Simulation summary

[scalar-relativistic r²SCAN] isolated Fe⁰–Os⁰ atom pair, Fe → Os (at rest), vs. E_lab, classical scattering on the repulsive part of V(r), lowest state found (remark: not checked against measurements): nuclear stopping power per unit atomic number density at 129 eV = 178 eV Å², nuclear stopping power per unit atomic number density at 388 eV = 358 eV Å², nuclear stopping power per unit atomic number density at 1294 eV = 705 eV Å², nuclear stopping power per unit atomic number density at 3881 eV = 1180 eV Å²
[scalar-relativistic r²SCAN] isolated O⁰–F⁰ atom pair, F → O (at rest), vs. E_lab, classical scattering on the repulsive part of V(r), lowest state found (remark: not checked against measurements; the basis may hold a barely bound electron too tightly): nuclear stopping power per unit atomic number density at 219 eV = 144 eV Å², nuclear stopping power per unit atomic number density at 656 eV = 244 eV Å², nuclear stopping power per unit atomic number density at 2187 eV = 351 eV Å², nuclear stopping power per unit atomic number density at 6562 eV = 370 eV Å²
[scalar-relativistic r²SCAN] isolated Be⁰–Ru⁰ atom pair, Ru → Be (at rest), vs. E_lab, classical scattering on the repulsive part of V(r), lowest state found (remark: not checked against measurements): nuclear stopping power per unit atomic number density at 1221 eV = 392 eV Å², nuclear stopping power per unit atomic number density at 3664 eV = 653 eV Å², nuclear stopping power per unit atomic number density at 12215 eV = 980 eV Å², nuclear stopping power per unit atomic number density at 36644 eV = 1230 eV Å²
[scalar-relativistic r²SCAN] isolated B⁰–Cu⁰ atom pair, Cu → B (at rest), vs. E_lab, classical scattering on the repulsive part of V(r), lowest state found (remark: not checked against measurements): nuclear stopping power per unit atomic number density at 688 eV = 305 eV Å², nuclear stopping power per unit atomic number density at 2064 eV = 520 eV Å², nuclear stopping power per unit atomic number density at 6878 eV = 780 eV Å², nuclear stopping power per unit atomic number density at 20635 eV = 942 eV Å²
[scalar-relativistic r²SCAN] isolated Ag⁰–Hg⁰ atom pair, Ag → Hg (at rest), vs. E_lab, classical scattering on the repulsive part of V(r), lowest state found (remark: not checked against measurements): nuclear stopping power per unit atomic number density at 154 eV = 403 eV Å², nuclear stopping power per unit atomic number density at 461 eV = 786 eV Å², nuclear stopping power per unit atomic number density at 1538 eV = 1500 eV Å², nuclear stopping power per unit atomic number density at 4613 eV = 2540 eV Å²
[scalar-relativistic r²SCAN] isolated Na⁰–Mg⁰ atom pair, Mg → Na (at rest), vs. E_lab, classical scattering on the repulsive part of V(r), lowest state found (remark: not checked against measurements): nuclear stopping power per unit atomic number density at 206 eV = 237 eV Å², nuclear stopping power per unit atomic number density at 617 eV = 388 eV Å², nuclear stopping power per unit atomic number density at 2057 eV = 512 eV Å², nuclear stopping power per unit atomic number density at 6172 eV = 613 eV Å²
[scalar-relativistic r²SCAN] isolated Cd⁰–W⁰ atom pair, W → Cd (at rest), vs. E_lab, classical scattering on the repulsive part of V(r), lowest state found (remark: not checked against measurements): nuclear stopping power per unit atomic number density at 264 eV = 668 eV Å², nuclear stopping power per unit atomic number density at 791 eV = 1290 eV Å², nuclear stopping power per unit atomic number density at 2635 eV = 2500 eV Å², nuclear stopping power per unit atomic number density at 7906 eV = 4250 eV Å²
[scalar-relativistic r²SCAN] isolated K⁰–Mn⁰ atom pair, Mn → K (at rest), vs. E_lab, classical scattering on the repulsive part of V(r), lowest state found (remark: not checked against measurements): nuclear stopping power per unit atomic number density at 241 eV = 370 eV Å², nuclear stopping power per unit atomic number density at 722 eV = 641 eV Å², nuclear stopping power per unit atomic number density at 2405 eV = 1120 eV Å², nuclear stopping power per unit atomic number density at 7215 eV = 1590 eV Å²